ordered NiSb0.25As0.75 (Cmcm, No. 63) by r²SCAN → atomic volume 14.9 Å³/atom
La4Fe6O15 (Cm, No. 8) by r²SCAN → density 5.53 g cm⁻³, formation energy with respect to competing phases 63 meV per atom, cohesive energy (E_coh) 5.96 eV atom⁻¹
Cu2Cd2SnSe5 (C2, No. 5), non-spin-polarized by r2SCAN+rVV10 → density 5.75 g cm⁻³, cohesive energy (E_coh) 3.27 eV atom⁻¹, density of states at the Fermi level 0.004 per eV per atom
ScTi4Co3Pd12 (R3m) by GGA-PBEsol → modulus of rigidity 87 GPa, E 227 GPa
MnRu3(201) surface (Pmmn, No. 59) by r²SCAN → γ_surf 2.56 J/m²
Co3In3P4 (P21/m, No. 11) by r2SCAN+rVV10 → theoretical bandgap 0.00 eV
Al4TaNb3O16 (Pm, No. 6) by r²SCAN → atomic volume 11.8 Å³/atom
Be2AlPN4 (Pmn21, No. 31) by r²SCAN → density 3.27 g cm⁻³, formation energy with respect to competing phases -16 meV per atom, cohesive energy (E_coh) 5.52 eV atom⁻¹
wurtzite CuH(21-30) surface by r²SCAN → γ_surf 0.52 J/m²
Nd2PdPb (P21/m) by r²SCAN → density 8.82 g cm⁻³, formation energy with respect to competing phases 46 meV per atom, density of states at the Fermi level 0.58 per eV per atom
Co3B(131) surface (Cmcm, No. 63) by r²SCAN → WF 4.74 eV
Mo5B3 (I4/mcm, No. 140) by r²SCAN → net magnetic moment μ 0.00 Bohr magnetons per atom
LuCr2Zn4 (I4/mmm), (301) surface by r²SCAN → WF 4.06 eV
LiAgFeNbO5 (C2, No. 5) by LDA+U → GBT spin-spiral twist rate 264 ° per nm
Li8Mn3Si4O15 (P21, No. 4) by r2SCAN+U → formation enthalpy -2.66 eV atom⁻¹
Ti3CrRu8GaGe3 (Pm-3m, No. 221) by r²SCAN → density 9.81 g cm⁻³, formation energy with respect to competing phases -20 meV per atom, cohesive energy (E_coh) 5.80 eV atom⁻¹, density of states at the Fermi level 0.26 per eV per atom
Co2Be(111) surface (I4/mcm, No. 140) by r²SCAN → γ_surf 2.67 J/m²
VCuSi (Pmma, No. 51) by r²SCAN → formation enthalpy -0.28 eV atom⁻¹
CuMg4O5 (I4/mmm) by r²SCAN → atomic volume 9.3 Å³/atom
YCoGe2 (Cmcm, No. 63) by r²SCAN → density 6.95 g cm⁻³, formation energy with respect to competing phases 7 meV per atom, cohesive energy (E_coh) 4.76 eV atom⁻¹, density of states at the Fermi level 0.43 per eV per atom
Si4O8(O2) (P1, No. 1) by r2SCAN+rVV10 → largest local moment 0.57 μ_B, saturation magnetization 0.12 T
La3AgO5 (P63/mcm, No. 193) by r²SCAN → formation enthalpy -2.83 eV atom⁻¹
Y4Rh7Ge6 (Im-3m, No. 229) by revTPSS → density 8.77 g cm⁻³, density of states at the Fermi level 0.52 per eV per atom
Bi2SbSe5 (P-3m1, No. 164) by r2SCAN+rVV10 → formation enthalpy -0.26 eV atom⁻¹